Calculated properties

With r2SCAN, we obtain for Ti2Mn2FeSb [P-3m1] a net magnetization of 0.91 Bohr magnetons per atom.
Calculations on ScB₃S₆ [P3̄1c, trigonal] with r²SCAN+rVV10 yield a net magnetization of 0.00 Bohr magnetons per atom.
Calculations on LiMn5Te6 [P-31m] with r2SCAN yield a net magnetization of 0.37 Bohr magnetons per atom.
Calculations on Y₃BO₃N₂ [R3m, rhombohedral] with r2SCAN yield a net magnetization of 0.00 Bohr magnetons per atom.
Calculations on S₄O₄ [Immm, orthorhombic] with r²SCAN+rVV10 yield a net magnetization of 0.00 Bohr magnetons per atom.
Calculations on Li2CuSiO4 [C2/c] with r2SCAN yield a net magnetization of 0.00 Bohr magnetons per atom.
Calculations on barium gallium selenide (Ba₂GaSe₃) [P2₁/m, monoclinic] with r2SCAN yield a net magnetization of 0.00 Bohr magnetons per atom.
Calculations on lanthanum gallium tungsten oxide (LaGaWO₆) [Pna2₁, orthorhombic] with r2SCAN yield a net magnetization of 0.00 Bohr magnetons per atom.
Calculations on BeRuFe₃V₂Si [Pmm2, orthorhombic] with r2SCAN yield a net magnetization of 0.00 Bohr magnetons per atom.
With r²SCAN+rVV10, we obtain for Rh5As2 [R-3] a net magnetization of 0.00 Bohr magnetons per atom.
Calculations on intermetallic Ti₅VCrBi [Pmm2, orthorhombic] with PBEsol yield a net magnetization of 0.17 Bohr magnetons per atom.
Calculations on Al₂C₂O₈ [Pbam, orthorhombic] with r²SCAN+rVV10 yield a net magnetization of 0.00 Bohr magnetons per atom.
Calculations on calcium ferrite-type Sm₂SrO₄ with r²SCANh (remark: 4f moments left out) yield a net magnetization of 0.00 Bohr magnetons per atom.
With r²SCAN+U, we obtain for FePO₄ [C222₁, orthorhombic] a net magnetization of 0.00 Bohr magnetons per atom.
With r2SCAN, we obtain for barium magnesium oxide (Ba₂Mg₃O₅) [Immm, orthorhombic] a net magnetization of 0.00 Bohr magnetons per atom.
With r2SCAN, we obtain for barium cadmium oxide (BaCdO₂) [P4/mmm, tetragonal] a net magnetization of 0.00 Bohr magnetons per atom.
Calculations on copper tungsten fluoride (CuWF₈) [Pnma, orthorhombic] with r²SCAN+rVV10 (remark: the magnetic order is undecided) yield a net magnetization of 0.10 Bohr magnetons per atom.
Calculations on osmium hafnium silicide (Os₂HfSi) [Fm3̄m, cubic] with r²SCAN+rVV10 yield a net magnetization of 0.00 Bohr magnetons per atom.
With r2SCAN, we obtain for Fe5Be5GaSi4 [I4] a net magnetization of 0.00 Bohr magnetons per atom.
With PBEsol, we obtain for manganese cobalt boride (MnCoB) [Pnma, orthorhombic] a net magnetization of 0.00 Bohr magnetons per atom.
Calculations on rubidium copper palladium sulfide (Rb₆Cu₂Pd₇S₁₂) [P2/m, monoclinic] with r²SCAN+rVV10 yield a net magnetization of 0.00 Bohr magnetons per atom.
Calculations on Be2Al3BO8 [P21/m] with r2SCAN yield a net magnetization of 0.00 Bohr magnetons per atom.
Calculations on bismuth gallium oxide (BiGa₂O₅) [Pc, monoclinic] with HSE06+D3 yield a net magnetization of 0.00 Bohr magnetons per atom.
With r²SCAN+rVV10, we obtain for manganese scandium selenide (Mn₂Sc₂Se₅) [R3m, rhombohedral] (remark: the magnetic order is undecided) a net magnetization of 0.14 Bohr magnetons per atom.